Calculated properties

## the reaction Si2H6* → SiH3SiH2* + H* on Ni/Si-terminated NiSi(111) precovered with 0.6 iPr-dad per nm², 1.54 nm² cell, iPr-dad: 1,4-diisopropyl-1,4-diazabutadiene
RPBE//rev-vdW-DF2 results
remark: the clean surface's value is doubtful; the clean surface's cell may differ in width
TS energy shift, covered minus clean surface, gas-referenced: 0.20 eV

## Si$_2$H$_6$* → SiH$_3$SiH$_2$* + H* on Si-terminated PtSi(011) (b < a < c) with 15.8 Si nm⁻² preadsorbed, in-plane cell area 1.58 nm²
optB88-vdW//rev-vdW-DF2 results
remark: the same calculation in rev-vdW-DF2 missed its lab check on clean surfaces' barriers; the search may have missed a lower arrangement of the layer; the clean surface was searched harder than the layer
TS energy shift, covered minus clean surface, gas-referenced: 0.34 eV

## the reaction Ru(C6H6)(chd)* → Ru(C6H6)* + chd* on Ru(10-15) precovered with 5.9 NH per nm², 1.69 nm² cell, chd: 1,3-cyclohexadiene
r2SCAN+rVV10//rev-vdW-DF2 results
remark: the same calculation in rev-vdW-DF2 missed its lab check on clean surfaces' barriers; the barrier may be far too high, as the path may not begin at the reactant's lowest pose; the layer rearranges into a higher form than its reference, and a lower one may exist; the search may have missed a lower arrangement of the layer; DFT didn't follow the whole path; it binds differently on the clean surface
TS energy shift, covered minus clean surface, gas-referenced: 2.75 eV

## reaction Mo(CH2CHCH2)Cp(CO)2* → MoCp(CO)2* + CH2CHCH2* on Mo(321) precovered with 6.6 CO per nm², in-plane cell area 1.67 nm²
rev-vdW-DF2 results
remark: this method missed its lab check on clean surfaces' barriers; the barrier may be far too high, as the path may not begin at the reactant's lowest pose; the clean surface was searched harder than the layer; the saddle is mainly another motion than the bond's breaking; the clean surface's value is doubtful; it binds differently on the clean surface
TS energy shift, covered minus clean surface, gas-referenced: 1.97 eV

## reaction Cu(hfac)(cod)* → Cu(hfac)* + cod* on Al-terminated θ-CuAl2(001) precovered with 1.6 hfac per nm², 1.83 nm² cell, cod: 1,5-cyclooctadiene, hfac: hexafluoroacetylacetonate
RPBE//rev-vdW-DF2 results
remark: the barrier may be far too high, as the path may not begin at the reactant's lowest pose; the surface itself rearranges; the layer rearranges into a higher form than its reference, and a lower one may exist; it binds differently on the clean surface; further bonds break past the saddle
TS energy shift, covered minus clean surface, gas-referenced: 1.85 eV

## decomposition of surface-bound MoO$_2$Cl to surface-bound MoOCl and O on Si-terminated Mo$_3$Si(110) bearing an O precoverage of 8.9 per nm², in-plane cell area 1.35 nm²
r2SCAN+rVV10//rev-vdW-DF2 results
remark: the same calculation in rev-vdW-DF2 missed its lab check on clean surfaces' barriers; the layer has a lower arrangement that the search missed; the barrier may be far too high, as the path may not begin at the reactant's lowest pose; the surface itself rearranges; the layer rearranges into a higher form than its reference, and a lower one may exist; the clean surface was searched harder than the layer
TS energy shift, covered minus clean surface, gas-referenced: -0.31 eV

## Ir(211) surface step H$_2$O(a) → OH(a) + H(a) (1.6 MeCp/nm² preadsorbed), in-plane cell area 1.82 nm²
r2SCAN+rVV10//rev-vdW-DF2 results
remark: the same calculation in rev-vdW-DF2 missed its lab check on clean surfaces' barriers; the clean surface's cell may differ in width
TS energy shift, covered minus clean surface, gas-referenced: 0.02 eV

## reaction ScCp2Cl* → Sc(cyclo[CCHCHCHCH])CpCl* + H* on Al/Sc-terminated Al3Sc(111) precovered with 2.5 (Cp) per nm², in-plane cell area 2.03 nm²
rev-vdW-DF2 results
remark: this method missed its lab check on clean surfaces' barriers; the surface itself rearranges
TS energy shift, covered minus clean surface, gas-referenced: 1.01 eV